| Compound | Symmetry | System | Method | Result |
|---|---|---|---|---|
| AlSc3O6 | R3, no. 146 | uniaxial strain ∥ [0001]: +3% | PET-MAD-S 1.6 (machine-learned potential) | V/N 11.0 Å³/atom |
| Pd2LiBi | P4/mmm, no. 123 | P4/mmm ordering, 67% unlike pairs | DFT-PBEsol | electronic DOS in a window of about ±0.4 eV centered on the Fermi energy 0.517 states/eV per atom; energy relative to the Fm-3m ordering 36.85 meV/atom |